Computed values

PBEsol on HSE06 geometries predicts that Al on Ti's site next to a vacancy of O in tetragonal SrTiO3 in I4/mcm (charge +2, spin 1/2, on the O site with 4 Sr and 2 Ti at a mean 2.49 Å, about C1 symmetry, nucleus: Sr with 12 O at 2.65 to 2.91 Å, 2.79 Å from the atom with the most spin) (remark: some of the distortion may be the host's own; the isotropic part lacks core polarization) has an isotropic ⁸⁷Sr hyperfine coupling a of 2.53 MHz and an axial ⁸⁷Sr hyperfine coupling b (A∥ = a + 2b) of 0.11 MHz. HSE gives C on O's site next to Sr on Hf's site in HfZrO4 in Pc (polar orthorhombic phase, Hf and Zr in alternate (001) planes, charge +1, spin 1/2, on the O site with 2 Hf and 2 Zr at a mean 2.19 Å, about C1 symmetry, nucleus: Sr with 7 O at 2.26 to 3.08 Å, part of the defect, 3.13 Å from the atom with the most spin) (remark: this charge is never the stable one; the isotropic part lacks core polarization) an isotropic ⁸⁷Sr hyperfine coupling a of 0.57 MHz and an axial ⁸⁷Sr hyperfine coupling b (A∥ = a + 2b) of -0.07 MHz.